Calculated properties

[r²SCAN+D3(BJ)] InGa3Sb4Se4Te8 [Pm] (remark: doubtful: the cell and its end members may not have kept one structure): formation energy referenced to the R3m phases of InSbSeTe2 and GaSbSeTe2 = 30.37 meV/atom
[r²SCAN+D3(BJ)] InGaSb2Se2Te4 [Pm] (remark: doubtful: the cell and its end members may not have kept one structure): formation energy referenced to the R3m phases of InSbSeTe2 and GaSbSeTe2 = 21.89 meV/atom
[PET-OMAD-S (machine-learned potential)] In3GaSb4Se4Te8 [Pm] (remark: doubtful: it includes the strain energy of another functional's geometry): formation energy referenced to the R3m phases of InSbSeTe2 and GaSbSeTe2 = 6.042 meV/atom